Computed values

Task: estimate the optB88-vdW//r²SCAN+rVV10 result for the reaction Hf(NMe2)4 → C8H23HfN4* + H* (by C-H scission; Hf(NMe2)4 = tetrakis(dimethylamido)hafnium) at a full inhibitor layer of acetylacetone (enol) (bound by Hacac → C5H7O2* + ½ H2; 3.3 per nm²), less one molecule per cell, on bare (110) face of molybdenum (1.54 nm² supercell) (remark: not checked against measurements).
Answer: reaction energy from the separated reactants to the adsorbed products -0.72 eV